[r²SCAN] Mg3PdSn (Pmma): ρλ along the worst axis = 20.4 ×10⁻¹⁶ Ω m²
[r²SCAN] Sr2FeGa3 (P6_3/mmc): ρλ along the worst axis = 61.5 ×10⁻¹⁶ Ω m²
[r²SCAN] TbReB4 (Pbam): ρλ along the worst axis = 43.1 ×10⁻¹⁶ Ω m²
[r²SCAN] PrAuIn (P-62m): ρλ along the worst axis = 41.9 ×10⁻¹⁶ Ω m²
[r²SCAN] YCuSb2 (P4/nmm): ρλ along the worst axis = 64.3 ×10⁻¹⁶ Ω m²
[r²SCAN] BaAu4Sn6 (P-6m2): ρλ along the worst axis = 23.0 ×10⁻¹⁶ Ω m²
[r²SCAN] Ca8Ag2Bi (C2/m): ρλ along the worst axis = 38.0 ×10⁻¹⁶ Ω m²
[r²SCAN] URh2B2C (I4/mmm): ρλ along the worst axis = 24.3 ×10⁻¹⁶ Ω m²
[r²SCAN] Y3RhZn2 (Cmmm): ρλ along the worst axis = 21.3 ×10⁻¹⁶ Ω m²
[r²SCAN] Zr6AgBi2 (P-62m): ρλ along the worst axis = 54.8 ×10⁻¹⁶ Ω m²
[r²SCAN] Ti3MoGa (C2/m): ρλ along the worst axis = 37.2 ×10⁻¹⁶ Ω m²
[r²SCAN] YTi2Ni9 (P4/mmm): ρλ along the worst axis = 25.0 ×10⁻¹⁶ Ω m²